Simulation summary

ordered In0.5Ga0.5S0.75Se0.25 in Cm, monoclinic was studied in r2SCAN+D3(BJ), where its lowest Γ-point phonon frequency excluding acoustic modes (imaginary reported as negative) equals 53.86 cm⁻¹. Within r2SCAN, Sc4HfTiIr6 in C2/m (+0.5% biaxial strain in the (100) plane) is found to have a lowest Γ-point phonon frequency excluding acoustic modes (imaginary reported as negative) of 57.62 cm⁻¹.